crystal; system; functional; remark; result
SiOCH, modeled as methylated amorphous SiO₂ with 2.8 Si-CH₃ and 1.4 OH per nm²; reaction Ru(acac)2(CO)2 → Ru(acac)2(CO)* + CO (Ru(acac)2(CO)2 = bis(acetylacetonato)dicarbonylruthenium), cell footprint 1.45 nm²; ωB97M-V//r²SCAN+rVV10; "r2SCAN+rVV10 missed its lab check on barriers; one patch of a glass that a learned potential made; the slab may have a lower form"; "activation barrier (from the adsorbed state) 1.44 eV; transition-state energy (relative to the separated reactants) 0.27 eV"
bare W(110) surface; reaction FC6H4NH2 → C6H5FN* + H* (by N-H scission), cell footprint 1.13 nm²; r²SCAN+rVV10; this method missed its lab check on barriers; "activation barrier (from the adsorbed state) 0.91 eV; transition-state energy (relative to the separated reactants) -2.63 eV"
otherwise H-covered Si(110); reaction SiH2Cl2(g) → SiHCl2* + H* (dissociative adsorption) at two top atoms that surface each other across a trough (bare Si and bare Si), 1.25 nm² cell; RPBE//r²SCAN+rVV10; "r2SCAN+rVV10 missed its lab check on barriers; a barrierless path may exist"; "activation barrier (from the adsorbed state) 0.20 eV; transition-state energy (relative to the separated reactants) 0.42 eV; reverse barrier 2.07 eV; overall barrier (largest rise from any state to a later one) 0.42 eV"
Cl/Si(001)-(2×1); reaction SiCl2(g) + Cl* → SiCl3* (insertion in a surface bond) at a surface Ge atom next to Ge, cell cross-section 2.36 nm² parallel to the surface; r²SCAN+rVV10; not checked against measurements; "activation barrier (from the adsorbed state) 0.19 eV; transition-state energy (relative to the separated reactants) -0.13 eV; reverse barrier 1.92 eV; overall barrier (largest rise from any state to a later one) 0.19 eV"
β-Si3N4(0001) with 6.0 F and 6.0 NH per nm²; "etch step (*N)SiF3 + CHF3(g) → *N(CHF2) + SiF4(g) (CHF3 breaking the last Si-N back bond; once the site has reacted with 2 HF), 1.50 nm² cell"; ωB97M-V//r²SCAN+rVV10 with a CCSD(T) cluster correction; "r2SCAN+rVV10 missed its lab check on barriers; a lower path may exist"; "activation barrier (from the adsorbed state) 3.63 eV; transition-state energy (relative to the separated reactants) 3.27 eV; reverse barrier (from the adsorbed products) 4.05 eV; overall barrier (largest rise from any state to a later one, desorption included) 3.63 eV"
AlN(10-10), with one NH2 on each top Al and one H on each top N; reaction N-H* + Sn(NMe2)4 → N-Sn(NMe2)3* + HNMe2 (first ligand exchange), 0.93 nm² cell; HSE06-D3(BJ)//r²SCAN+rVV10; "r2SCAN+rVV10 missed its lab check on barriers; a higher saddle may lie on the way; a lower path may exist; crowded by its periodic images"; "activation barrier (from the adsorbed state) 0.98 eV; transition-state energy (relative to the separated reactants) 0.03 eV; reverse barrier (from the adsorbed products) 0.58 eV; overall barrier (largest rise from any state to a later one, desorption included) 0.98 eV"
Si₂N₂O in the amorphous state; reaction Si-O + HBr → Si-Br + H-O of one molecule with one Si-O bond, for the bond that gave the lowest TS in the search; rev-vdW-DF2 on r²SCAN+rVV10 geometries; "barely checked against measurements; a learned potential made the glass; probably about 0.2 eV too low, to judge by coupled cluster on molecules; the attacked bond doesn't fully break"; activation barrier (from the molecule's lowest state beside the bond) 0.26 eV
a-HfO₂ with a surface OH coverage of 6.7 per nm²; reaction O-H* + HfCpCl3 → O-Hf(C5H5)Cl2* + HCl (HfCpCl3 = trichloro(cyclopentadienyl)hafnium), cell footprint 1.19 nm²; r²SCAN+rVV10; "this method missed its lab check on barriers; from a constrained structure, not a true saddle; one patch of a glass that a learned potential made"; "activation barrier (from the adsorbed state) 1.20 eV; transition-state energy (relative to the separated reactants) -1.21 eV"
bare Ru(0001) surface; reaction Hf(NMe2)4 → Hf(NMe2)3* + NMe2* (dissociative adsorption), cell cross-section 1.01 nm² parallel to the surface; rev-vdW-DF2//r²SCAN+rVV10; "r2SCAN+rVV10 missed its lab check on barriers; crowded by its periodic images"; "activation barrier (from the adsorbed state) 0.64 eV; transition-state energy (relative to the separated reactants) -2.59 eV; reverse barrier 0.10 eV; overall barrier (largest rise from any state to a later one) 0.64 eV"
Mo(110) + 3.6 O nm⁻² (terrace); etch step *MoO2 + *O → MoO3(g) (the Mo is an adatom, and takes O from the terrace), simulation cell with a 1.12 nm² cross-section parallel to the surface; RPBE//r²SCAN+rVV10; "not checked against measurements; a lower path may exist; its electronic state is in doubt"; "activation barrier 1.34 eV; reverse barrier (from an intermediate) 0.30 eV; overall barrier (largest rise from any state to a later one, desorption included) 4.99 eV"
clean GaN(0001)-(2×2) with Ga adatoms; "reaction SiH4(g) → SiH3* + H* (dissociative adsorption; SiH3 goes to the Ga adatom and H to the Ga rest atom) at an adatom and the nearest rest atom (bare Ga and bare Ga), cell cross-section 1.05 nm² parallel to the surface"; HSE06-D3(BJ)//r²SCAN+rVV10; "r2SCAN+rVV10 missed its lab check on barriers; other bonds change too"; "activation barrier (from the adsorbed state) 0.31 eV; transition-state energy (relative to the separated reactants) -0.35 eV; overall barrier (largest rise from any state to a later one) 0.31 eV"
H/Ge(001)-(2×1); reaction SiH2(g) + H* → SiH3* (insertion in a surface bond) at a surface Ge atom, cell cross-section 2.56 nm² parallel to the surface; r²SCAN+rVV10; "not checked against measurements; no saddle was found"; activation barrier (from the start of the path) 0.00 eV
amorphous WO3 with 4.1 OH per nm² (a model of tungsten's native oxide); "reaction C2H5O* + H* → EtOH at a full inhibitor layer of ethanol (bound by EtOH + OH* → C2H5O* + H2O; 3.4 per nm²), 1.46 nm² cell"; ωB97M-V//r²SCAN+rVV10; "r2SCAN+rVV10 missed its lab check on layers' densities and losses; may be too low, as electrons probably enter the slab's coarsely sampled conduction band; one patch of a glass that a learned potential made"; "activation barrier 0.37 eV; reaction energy (to the adsorbed products) 0.27 eV; reaction energy (to the separated products) 2.20 eV; desorption energy of the gaseous product 1.93 eV"
hydroxylated m-ZrO₂(1̄11) with 4.5 bridging OH/nm²; reaction MoO2Br2 → MoO2Br* + Br*, cell footprint 1.33 nm²; HSE06-D3(BJ)//r²SCAN+rVV10; "r2SCAN+rVV10 missed its lab check on barriers; an approximate top, which may be no true saddle; an unconfirmed saddle; includes a rearrangement of the surface; the adsorbed molecule has a nearly broken bond"; activation barrier (from the adsorbed state) 0.02 eV
bare Cu(111) surface; "reaction MeSO3H → CH3O3S* + H* (by C-H scission; MeSO3H = methanesulfonic acid), cell footprint 0.88 nm²"; rev-vdW-DF2//r²SCAN+rVV10; r2SCAN+rVV10 missed its lab check on barriers; "activation barrier (from the adsorbed state) 1.52 eV; transition-state energy (relative to the separated reactants) 1.02 eV"
amorphous Al2O3 with 7.2 OH per nm²; "reaction MoCl5 → MoCl4* + Cl* at a full inhibitor layer of hexanethiol (bound by HexSH + OH* → C6H13S* + H2O; 4.5 per nm²), 1.11 nm² cell"; HSE06-D3(BJ)//r²SCAN+rVV10; "not checked against measurements; a higher saddle may lie on the way; a surface atom is drawn up, over an unknown barrier; an unconfirmed saddle; its electronic state is in doubt; one patch of a glass that a learned potential made; the slab has a lower form"; activation barrier (from the adsorbed state) 1.54 eV
bare MgO(100); ligand transfer O* + SF4 → O-SF3* + F*, which hands F to a top Mg atom (originally bonded to 5 O), 1.41 nm² cell; RPBE//r²SCAN+rVV10; not checked against measurements; "activation barrier (from the adsorbed state) 0.53 eV; transition-state energy (relative to the separated reactants) 0.16 eV; reverse barrier 0.25 eV"
Re(0001) with 1.0 F per nm² on its terrace; etch step *ReF + *F → ReF2(g) (the Re is an adatom, and takes F from the terrace), 1.05 nm² cell; RPBE//r²SCAN+rVV10; "not checked against measurements; a higher saddle may lie on the way"; "activation barrier 0.51 eV; reverse barrier (from the adsorbed products) 0.73 eV"
bare TiN(100); reaction AlMe2(OiPr) → AlMe2* + OiPr* (AlMe2(OiPr) = isopropoxodimethylaluminium), 1.16 nm² cell; r²SCAN+rVV10; this method missed its lab check on barriers; "activation barrier (from the adsorbed state) 2.17 eV; transition-state energy (relative to the separated reactants) -0.72 eV"
bare rutile TiO2(110); "etch step *TiBr + HBr(g) → *TiBr-Br + H (on 1 O) (HBr splitting its H-Br bond; once the site has reacted with 1 HBr), 1.15 nm² cell"; rev-vdW-DF2//r²SCAN+rVV10; "not checked against measurements; a barrierless path may exist; a higher saddle may lie on the way; a lower path may exist; sensitive to the slab's thickness; the saddle covers only a later part of the step"; "activation barrier (from the adsorbed state) 0.18 eV; transition-state energy (relative to the separated reactants) -0.10 eV; overall barrier (largest rise from any state to a later one) 0.18 eV"
4H-polytype SiC(0001̄) covered by H; "reaction NH3(g) + H* → NH2* + H2(g) (exchange with a surface group; the two bonds swap partners) at a surface C atom, cell cross-section 0.98 nm² parallel to the surface"; RPBE//r²SCAN+rVV10; not checked against measurements; "activation barrier (from the adsorbed state) 4.47 eV; transition-state energy (relative to the separated reactants) 4.52 eV; reverse barrier (from the adsorbed products) 3.04 eV; overall barrier (largest rise from any state to a later one, desorption included) 4.52 eV"
unpassivated, adsorbate-free Ge(001) surface, 2×1; "reaction B (second layer) + Ge (top layer) → B (top layer) + Ge (second layer) (direct exchange between the top two layers; the two bonded atoms swap places directly, with no adatom or vacancy to help), cell cross-section 2.56 nm² parallel to the surface"; r²SCAN+rVV10; "not checked against measurements; a bare dimer is flat rather than buckled in some state"; "activation barrier 2.13 eV; reverse barrier 1.92 eV"
clean Si₀.₂₅Ge₀.₇₅(001)-(2×1) with ain-plane = a_Si (ε = −3.0%); reaction AsH3(g) → AsH2* + H* (dissociative adsorption) at the two atoms of one dimer (bare Si and bare Si), cell cross-section 2.36 nm² parallel to the surface; r²SCAN+rVV10; "this method missed its lab check on barriers; one random arrangement of the alloy"; "activation barrier (from the adsorbed state) 0.58 eV; transition-state energy (relative to the separated reactants) -0.35 eV; reverse barrier 2.09 eV"
otherwise uncovered (110) surface of AlAs; "reaction C2H5* → H* + C2H4(g) (β-hydride elimination; the group's β H atom goes to a surface As atom that is bonded to its site) at two bonded surface atoms (Al-C2H5 and bare As), cell cross-section 1.36 nm² parallel to the surface"; rev-vdW-DF2//r²SCAN+rVV10; not checked against measurements; "activation barrier 1.40 eV; reverse barrier (from the adsorbed products) 0.38 eV; overall barrier (largest rise from any state to a later one, desorption included) 1.65 eV"